Crystal & System & Functional & Remark & BE(Co 2p3/2) relative to the Fermi edge with single-line experimental calibration [eV] \\
\hline
bare Co(0001) & surface Co atom (bonded to 9 Co, and to N of the adsorbate; 0.2 Å above the adsorbate-free surface's top heavy atom) beside intact adsorbed BuNH2, coverage 1.19 per nm² & PBEsol ΔSCF on r2SCAN+rVV10 geometries & its lab check passed, but had no case like this; its calibration, in a metal, may not carry over; about the mean of a spin-split line & 778.25 \\
CoSi$_{2}$(111) without adsorbates, its outer trilayer consisting of one Co plane between two Si planes & Co atom (bonded to 4 C and Co, and to Si of the surface) of intact adsorbed Co2(CO)8, coverage 0.91 per nm² & PBEsol ΔSCF on r2SCAN+rVV10 geometries & its lab check passed, but had no case like this; its calibration, in a metal, may not carry over; at best metastable, as a reacted form is lower; less sure for a transition metal in a compound & 780.34 \\